Calculated properties

crystal; symmetry; functional; result
Mg2Ni2H5; P4/mmm; PBEsol; "crystallographic density Dx 4.04 g/cc; formation energy with respect to competing phases 25 meV/atom; Fermi-level density of states 0.18 per eV per atom"
Y₃Si; Pnma, No. 62; r2SCAN; heat of formation -0.50 eV/atom
TiO; Fm-3m, No. 225; r2SCAN; calculated bandgap 0.00 eV
CuBeGaSe₃; Cm, No. 8; r2SCAN; "crystallographic density Dx 5.20 g/cc; formation energy with respect to competing phases 27 meV/atom; cohesive energy 3.69 eV/atom"
(01-12) In₃CrF₆ surface; R-3, No. 148; r2SCAN+U; ionization energy 4.92 eV
(0001) NaAlPH surface; P6₃mc, No. 186; r2SCAN; γ_surf 0.51 J m-2
Sr2MnO4; I4/mmm; r2SCAN; "crystallographic density Dx 5.47 g/cc; formation energy with respect to competing phases -5 meV/atom; cohesive energy 5.37 eV/atom"
Ti₂MnFe₃; P6₃/mmc, No. 194; r2SCAN; cell volume per atom 13.5 Å^3/atom